DFT results

1. an α-In2Se3-type monolayer of In2Se3, at +4% biaxial strain, in a form with sixfold metals and the middle anion moved along a lattice vector, on the polar form's lattice: r²SCAN+rVV10 (remark: not checked against measurements) energy relative to the polar form 102.82 meV per 5-atom cell